Compound & System & Method & Remark & Shortest bond from adsorbate Al to surface Ni [Å] & Shortest bond from adsorbate Cl to surface Al [Å] & Al-C bond length within the adsorbate [Å] & Al-Cl bond length within the adsorbate [Å] \\
\hline
adsorbed Al(CH3)2Cl on NiAl(110) (mixed Al/Ni termination, Cl precoverage 7.5 nm⁻²) & 0.94 nm² cell & rev-vdW-DF2 & the layer rearranges into a higher form than its reference, and a lower one may exist; an adsorbed state may be short-lived & 2.72 & 2.33 & 1.98 & 2.38 \\